Simulation summary

Crystal & Space group & Method & Atomic volume [A^3/atom] \\
\hline
ordered HgS$_{0.6}$Te$_{0.4}$ & R3m, No. 160 & r2SCAN & 30 \\